Simulation summary

Task: estimate the r2SCAN+rVV10 result for amorphous Hf67Ti25Ta8 oxide (remark: a learned potential made the glass).
Answer: clamped-ion relative permittivity 4.60 and static dielectric constant 21.1